Calculated properties

orthorhombic magnesium zinc nickel oxide MgZn2NiO4 (Cmmm, orthorhombic) by hybrid DFT (HSE06) => mean interatomic distance between zinc and its 6 nearest neighbouring atoms 2.117 Å
Mg2ZnCoF8 (P-1) by DFT (r2SCAN) => mean interatomic distance between zinc and its 6 nearest neighbouring atoms 2.035 Å